{"formula": "amorphous InGaZnO4 (cooled at 270 K/ps)", "case": "O atom (bonded to 3 Ga; 2.94 Å from the defect) at an O vacancy holding two H (charge 0; as two H on metals; the missing O was bonded to 2 Ga and 1 Zn; nearest metals Zn at 1.8 Å, Ga at 2.0 Å, Ga at 2.2 Å, In at 3.6 Å and Zn at 3.7 Å)", "xc": "LAK on r2SCAN geometries", "remark": "such values missed their lab check; a learned potential made the glass; includes a lasting rearrangement of the glass", "nuclear quadrupole coupling constant C_Q of ¹⁷O [MHz]": 5.93}